First-principles data

formula, symmetry, system, method, RPBE reaction energy for formation from the competing phases [meV atom⁻¹]
rhombohedral CaSi(OH)6, "R3, #146", compare: mixture, RPBE against the same mixture, 90
tetragonal BaMnON, "P4/nmm, #129", compare: mixture, RPBE against the same mixture, 10
LiO3, Imm2, compare: mixture, RPBE against the same mixture, 137
LaBiSb4, P21/m, compare: mixture, RPBE against the same mixture, 31
Mo2GaC MAX phase, -, compare: mixture, RPBE against the same mixture, -1
monoclinic LaWO3N, "Cc, #9", compare: mixture, RPBE against the same mixture, 9
Ca(ClO4)2, Fddd, compare: mixture, RPBE against the same mixture, 315
orthorhombic NbCoAs, "Pnma, #62", compare: mixture, RPBE against the same mixture, -44